At the transition-state theory on r²SCAN+rVV10 (no better than guessing on published processes) level, the initial uptake of HfCl4 after the inhibitor ethanol (100 Pa; a full layer wherever it stays) on bare Cu(111) vs. a-TiO2 (4.1 OH/nm²) (precursor at 10 Pa) (remark: this method missed its lab check on sticking probabilities; first steps on ideal surfaces, not a film's selectivity; one patch of a glass that a learned potential made; the limits are for a further step that takes 1 s or no time; this approach missed its lab check on selectivity; uptake on TiO2 may be too low) shows a lower bound on the orders of magnitude by which uptake is faster on Cu(111) than on TiO2 at 150 °C of -3.0 and an upper limit of log10 of the uptake rate on Cu(111) over that on TiO2 at 150 °C of 0.0.